First-principles data

GAM predicts that HfTaNb4N6 (P-6m2) has a formation energy of -0.55 eV atom⁻¹.
MACE-MPA-0 (machine-learned potential) gives Zn₅Ag (P6̄2m, hexagonal) a formation energy of -0.02 eV atom⁻¹.
r2SCAN predicts that Li2CdGeSe2S2 (P1) has a formation energy of -0.95 eV atom⁻¹.
LDA gives Ti₂WS₅Te (P3m1, trigonal) a formation energy of -1.08 eV atom⁻¹.
LDA gives Cd₅SeTe₄ (I4̄m2, tetragonal) (remark: doubtful: it includes the strain energy of another functional's geometry) a formation energy of -0.36 eV atom⁻¹.
PET-MAD-S 1.6 (machine-learned potential) gives RuSn₄P₄ (P1, triclinic) a formation energy of -0.23 eV atom⁻¹.
SCAN gives GeSSe (P21/c) (remark: doubtful: it includes the strain energy of another functional's geometry) a formation energy of -0.32 eV atom⁻¹.
LDA gives Al₂AgKS₄ (I4̄2m, tetragonal) a formation energy of -0.99 eV atom⁻¹.
LDA gives Sc2Te (P4/nmm) (remark: doubtful: it includes the strain energy of another functional's geometry) a formation energy of -0.74 eV atom⁻¹.
HSE06 gives AgCuSb (P4/nmm, tetragonal) a formation energy of 0.05 eV atom⁻¹.
HSE06 gives Ti₄CN₃ (Amm2, orthorhombic) a formation energy of -1.18 eV atom⁻¹.
HSE06 gives AgCuZr₆ (Pm3̄, cubic) a formation energy of 0.05 eV atom⁻¹.